First-principles data

| Formula | Space group | Case | Theory | Result |
|---|---|---|---|---|
| Fe2Pt3Ni2 | Cm, No. 8 | (010) in-plane biaxial strain of -3% | rMS-RPBEl | magnetization M 1.18 μB per atom |
| Co2Ag | I4/mcm, No. 140 | - | PBEsol+DMFT | largest local d moment surviving at long times in the paramagnet 1.502 Bohr magnetons; highest instantaneous on-site magnetic moment of the d electrons 1.814 Bohr magnetons; quasiparticle mass renormalisation 5.751 |